r²SCAN gives PbTi₉Si₂C₆ [#193] a shear strain γ at the maximum of the stress–strain curve of 10 % and a τ_ideal on (001) along [100] of 9.9 GPa.